ReMgF₆ (space group R3̄, #148)
functional: r²SCAN
nearest neighbours (Re–F): 1.96 Å
nearest neighbours (Mg–F): 1.98 Å

CoNa₅H₈ (space group Cmmm, #65)
functional: r²SCAN
nearest neighbours (Co–H): 1.55 Å
nearest neighbours (Na–H): 2.25 Å

RhRuP (space group F4̄3m, #216)
functional: r²SCAN
nearest neighbours (Rh–P): 2.39 Å
nearest neighbours (Ru–P): 2.39 Å

PdY₂Ge₆ (space group Amm2, #38)
functional: r²SCAN
nearest neighbours (Pd–Ge): 2.41 Å
nearest neighbours (Ge–Ge): 2.47 Å
nearest neighbours (Y–Ge): 3.00 Å